## Hf$_2$VN$_3$ (P2$_1$/m)
GGA-PBEsol results
ΔE$_f$: -1.7 eV atom⁻¹

## anti-Ruddlesden-Popper Sr$_4$P$_2$O (I4/mmm)
r2SCAN+rVV10 results
remark: doubtful: it includes the strain energy of another functional's geometry
ΔE$_f$: -1.8 eV atom⁻¹

## CdIn$_4$As$_4$S (R3m)
r2SCAN+D3(BJ) results
remark: doubtful: it includes the strain energy of another functional's geometry
ΔE$_f$: -0.4 eV atom⁻¹

## Au$_3$Ag$_3$Sn$_2$ (Pm)
GGA-PBEsol results
ΔE$_f$: 0.1 eV atom⁻¹

## Al$_3$As$_2$Sb (P3m1)
PET-MAD-S 1.6 (machine-learned potential) results
ΔE$_f$: -0.5 eV atom⁻¹

## B1 zinc oxide
SevenNet-l3i5+D3(BJ) (machine-learned potential) results
ΔE$_f$: -1.4 eV atom⁻¹
observed: ZnO (P63mc): formation enthalpy = -83.17 kcal/mol (powder, 298 K, inactive, BET 0.5 m2/g)

## ordered Ba$_{0.5}$Sr$_{0.5}$HfO$_3$ (Fm$\bar{3}$m)
r²SCAN results
ΔE$_f$: -3.7 eV atom⁻¹

## CaCd2ZnO4 (P3m1)
GGA-PBE results
remark: doubtful: it includes the strain energy of another functional's geometry
ΔE$_f$: -1.5 eV atom⁻¹